a parallel bilayer of InSe in AbbA AbbA stacking (under a vertical pressure of 8 GPa, sites lettered from the bottom, anions in capitals) was studied in HSE06-D3(BJ) on r2SCAN+rVV10 geometries (remark: not checked against measurements; sensitive to the layer spacing, which this method didn't relax), where its energy (enthalpy) relative to AbbA BccB stacking equals 670.47 meV per unit cell.